First-principles data

Calculations on a freestanding sheet of ReSTe with DFT (PBE) yield an electronic density of states near the Fermi level (within about 0.2 eV) of 0.869 states/eV per atom and an average in-plane Young's modulus of the sheet of 77.20 N/m. Calculations on TaSSe (R3m, rhombohedral) with PBE+D3(BJ) yield an electronic density of states near the Fermi level (within about 0.2 eV) of 0.784 states/eV per atom and a mean carrier speed at the Fermi energy of 2.581 10⁵ m/s. Calculations on Co2Ni2Al3 (R-3m) (+1.2% biaxial strain in the (0001) plane) with DFT (PBE) yield an electronic density of states near the Fermi level (within about 0.2 eV) of 1.101 states/eV per atom, a DOS spin polarization near E_F of -45.17 % and a maximum local spin moment of 1.173 μ_B. With PBE+SOC, we obtain for fluorite-type PtAl2 (Fm-3m) an electronic density of states near the Fermi level (within about 0.2 eV) of 0.396 states/eV per atom and a mean carrier speed at the Fermi energy of 9.450 10⁵ m/s. With rev-vdW-DF2, we obtain for WTiSe3Te (P3m1, trigonal) an electronic density of states near the Fermi level (within about 0.2 eV) of 0.340 states/eV per atom. With DFT (PBE), we obtain for B2 CuZn (-3.6% equibiaxial strain in (110), other strain components zero) an electronic density of states near the Fermi level (within about 0.2 eV) of 0.241 states/eV per atom, a mean carrier speed at the Fermi energy of 13.10 10⁵ m/s, a strain-induced change in total energy of 32.61 meV per atom and an average in-plane stress (σ_xx + σ_yy)/2 (tensile > 0) of -12.23 GPa. Calculations on α-calcium with DFT (LDA) (remark: doubtful: the average over energy may be far from the value at the Fermi level itself, and can even change the other way) yield an electronic density of states near the Fermi level (within about 0.2 eV) of 1.250 states/eV per atom. Calculations on MnCoPd3Fe3 (Pmm2) with DFT (PBEsol) yield an electronic density of states near the Fermi level (within about 0.2 eV) of 0.910 states/eV per atom, a DOS spin polarization near E_F of -67.18 % and a maximum local spin moment of 3.611 μ_B. Calculations on Co3Ge2S2 (R-3m) (+2.4% uniaxial strain along [0001], other dimensions held) with DFT (PBEsol) yield an electronic density of states near the Fermi level (within about 0.2 eV) of 0.689 states/eV per atom, a strain-induced change in total energy of 5.794 meV per atom and a uniaxial stress σ (positive in tension) of 5.499 GPa. With WC, we obtain for TiHf2NbSi4 (Pmmm, orthorhombic) an electronic density of states near the Fermi level (within about 0.2 eV) of 0.519 states/eV per atom. Calculations on Ag2NiSn (Fm-3m, cubic) (in the Cu2NiSn lattice) with DFT (LDA) yield an electronic density of states near the Fermi level (within about 0.2 eV) of 0.354 states/eV per atom, a mean carrier speed at the Fermi energy of 8.986 10⁵ m/s and a maximum local spin moment of 0.000 μ_B. Calculations on Sr2HfNbO6 (P4/mmm, tetragonal) (uniaxially strained by +2.25% along [001]) with revTPSS yield an electronic density of states near the Fermi level (within about 0.2 eV) of 0.275 states/eV per atom. Calculations on Ag3Sn4 (I4/mmm, tetragonal) with WC yield an electronic density of states near the Fermi level (within about 0.2 eV) of 0.395 states/eV per atom. Calculations on CuCo2InO4 (C2/m, monoclinic) (biaxially strained by -1% in the (001) plane) with DFT (PBE) yield an electronic density of states near the Fermi level (within about 0.2 eV) of 0.389 states/eV per atom, a strain-induced change in total energy of 1.489 meV per atom and an average in-plane stress (σ_xx + σ_yy)/2 (tensile > 0) of -2.657 GPa. Calculations on WMo2 (P-3m1, trigonal) (uniaxially strained by +1.2% along [0001]) with DFT (PBEsol) yield an electronic density of states near the Fermi level (within about 0.2 eV) of 0.552 states/eV per atom, a mean carrier speed at the Fermi energy of 7.673 10⁵ m/s, a strain-induced change in total energy of 1.932 meV per atom and a uniaxial stress σ (positive in tension) of 3.484 GPa. Calculations on TaMoSe3Te (P3m1, trigonal) (uniaxially strained by -1% along [1-100]) with r2SCAN+rVV10 yield an electronic density of states near the Fermi level (within about 0.2 eV) of 0.535 states/eV per atom. Calculations on rock-salt niobium carbide with AM05 yield an electronic density of states near the Fermi level (within about 0.2 eV) of 0.360 states/eV per atom and a mean carrier speed at the Fermi energy of 8.214 10⁵ m/s. Calculations on Ti2TaCu3 (P3m1, trigonal) (pressure: 15 GPa) with DFT (PBEsol) yield an electronic density of states near the Fermi level (within about 0.2 eV) of 0.946 states/eV per atom. With DFT (LDA), we obtain for ZrTaSi2 (R-3m, rhombohedral) an electronic density of states near the Fermi level (within about 0.2 eV) of 0.572 states/eV per atom and a mean carrier speed at the Fermi energy of 4.296 10⁵ m/s. With DFT (PBEsol), we obtain for InAl3As4 (P2/m, monoclinic) an electronic density of states near the Fermi level (within about 0.2 eV) of 0.287 states/eV per atom. With DFT (PBE), we obtain for a freestanding sheet of Ge2SSe3 (remark: doubtful) an electronic density of states near the Fermi level (within about 0.2 eV) of 0.176 states/eV per atom. Calculations on Ru5Ir (R32, rhombohedral) (uniaxially strained by -3% along [11-20]) with vdW-DF-C09 yield an electronic density of states near the Fermi level (within about 0.2 eV) of 0.820 states/eV per atom, a strain-induced change in total energy of 21.17 meV per atom and a uniaxial stress σ (positive in tension) of -17.46 GPa. Calculations on copper with BLYP yield an electronic density of states near the Fermi level (within about 0.2 eV) of 0.294 states/eV per atom and a mean carrier speed at the Fermi energy of 11.45 10⁵ m/s. Calculations on TaNbN2 (Pmm2, orthorhombic) (biaxially strained by +3% in the (001) plane) with DFT (LDA) yield an electronic density of states near the Fermi level (within about 0.2 eV) of 0.055 states/eV per atom.